## CuHgSI (Pna21, orthorhombic)
r2SCAN+rVV10 results
quadrupole coupling size (S): 16.7 MHz
highest NQR line (S): 8.52 MHz
field gradient Vzz (I): -14.2 ×10²¹ V/m²
field gradient's asymmetry (I): 0.83
quadrupole coupling size (I): 236 MHz
highest NQR line (I): 64.3 MHz

## VMnP (P-62m)
r2SCAN results
quadrupole coupling size (Mn): 7.30 MHz
highest NQR line (Mn): 2.14 MHz